rutile titanium dioxide (P4$_2$/mnm), Ni$_{Ti}$ center, charge -2, spin 1, about D2h symmetry, nucleus: Ti with 6 O at 1.87 to 2.00 Å, 3.54 Å from the atom with the most spin, mean of 4 alike / HSE (remark: hardly checked against measurements for such a metal) / isotropic hyperfine parameter a for ⁴⁷Ti: 0.29 MHz / ⁴⁷Ti anisotropic hyperfine coupling b (A∥ = a + 2b): 0.14 MHz
HfZrO$_4$ (HZO) (Pc), N$_{O}$–Ti$_{Hf}$ pair, polar orthorhombic phase, Hf and Zr in alternate (001) planes, charge 0, spin 1/2, on the O site with 2 Hf and 1 Zr at a mean 2.11 Å, about C1 symmetry, nucleus: Ti with 1 N at 1.94 Å and 6 O at 2.02 to 2.32 Å, part of the defect, 1.94 Å from the atom with the most spin / HSE (remark: transition-metal guests' couplings missed their lab check; this charge is never the stable one) / isotropic hyperfine parameter a for ⁴⁷Ti: 4.56 MHz / ⁴⁷Ti anisotropic hyperfine coupling b (A∥ = a + 2b): -0.37 MHz
HfSiO4 (I41/amd), La on Hf's site next to Ti on Hf's site, charge +1, spin 1, about C1 symmetry, nucleus: Ti with 7 O at 1.91 to 2.10 Å, part of the defect, 3.03 Å from the atom with the most spin / DD-PBE0 on HSE06 geometries (remark: transition-metal guests' couplings missed their lab check) / isotropic hyperfine parameter a for ⁴⁷Ti: 0.18 MHz / ⁴⁷Ti anisotropic hyperfine coupling b (A∥ = a + 2b): 0.02 MHz
tetragonal strontium titanate (I4/mcm), W$_{Ti}$ center, charge +1, spin 1/2, about C1 symmetry, nucleus: Ti with 6 O at 1.88 to 2.03 Å, 3.95 Å from the atom with the most spin / HSE (remark: hardly checked against measurements for such a metal; much of the isotropic part may be the PAW potential's error; some of the distortion may be the host's own; the orbital term is left out, and may be large) / isotropic hyperfine parameter a for ⁴⁷Ti: 3.26 MHz
baddeleyite (zirconia), Ti$_{Zr}$–O$_{i}$ pair, charge -1, spin 1/2, about C1 symmetry, nucleus: Ti with 7 O at 1.84 to 2.61 Å, part of the defect, 3.64 Å from the atom with the most spin / HSE (remark: transition-metal guests' couplings missed their lab check; this charge is never the stable one) / isotropic hyperfine parameter a for ⁴⁷Ti: -0.13 MHz / ⁴⁷Ti anisotropic hyperfine coupling b (A∥ = a + 2b): -0.07 MHz
MgO (Fm-3m), N on O's site next to Ti on Mg's site, charge -1, spin 1, about C2 symmetry, nucleus: Ti with 1 N at 2.08 Å and 5 O at 2.19 to 2.20 Å, part of the defect and with the most spin / r²SCAN on HSE06 geometries (remark: transition-metal guests' couplings missed their lab check; much of the isotropic part may be the PAW potential's error; the orbital term is left out, and may be large; in a test radical the isotropic part was over 25% off the all-electron value) / isotropic hyperfine parameter a for ⁴⁷Ti: 20.9 MHz
4H-silicon carbide, O$_{C}$–Ti$_{Si}$ pair, 4H polytype, charge +1, spin 1/2, on the hexagonal site of C and the quasi-cubic site of Si, about Cs symmetry, nucleus: Ti with 3 C at 2.00 to 2.14 Å and 1 O at 2.13 Å, part of the defect and with the most spin / r²SCAN on HSE06 geometries (remark: transition-metal guests' couplings missed their lab check; much of the isotropic part may be the PAW potential's error; the orbital term is left out, and may be large; in a test radical the isotropic part was over 25% off the all-electron value) / isotropic hyperfine parameter a for ⁴⁷Ti: 19.3 MHz